Calculated properties

| Formula | Space group | Case | Method | Remark | Heat of formation [eV/atom] |
|---|---|---|---|---|---|
| MgLa2FeSe6 | R-3 | - | MACE-MPA-0 (machine-learned potential) | - | -1.20 |
| SnPb4HgSe6 | C2 | - | DFT-PBEsol | - | -0.43 |
| Ba4GeTeI2 | P2/m | - | SG4 | - | -1.38 |
| Nb7Ru | I4/mmm | - | DFT-HSE06 | doubtful: it includes the strain energy of another functional's geometry | -0.18 |
| Y3LuAs2SbBi | Pm | - | BEEF-vdW | doubtful: it includes the strain energy of another functional's geometry | -1.19 |
| Rb2ZrBr5Cl | I4mm | - | DFT-PBEsol | - | -1.82 |
| HfVSe4 | P21/m | 2D sheet, 1-layer-thick film | rVV10 | - | -0.82 |
| SrRu2SiP | I4mm | - | BEEF-vdW | doubtful: it includes the strain energy of another functional's geometry | -0.78 |